Simulation summary

* Zr3PtNi2Zn3 in P-62m, (10-10) surface, 6.0 Å film: HISS calculated band gap Eg 0.00 eV
* Mg₃S₂Se(100) slab in Immm, orthorhombic, 5.6 Å slab: r²SCAN calculated band gap Eg 1.09 eV
* InLiK₂As₂(010) slab in Cmce, orthorhombic, 7.8 Å slab: HSE calculated band gap Eg 1.01 eV
* ZnNiBe₆(112̄0) slab in R3̄m, rhombohedral, 7.3 Å slab: SG4 calculated band gap Eg 0.00 eV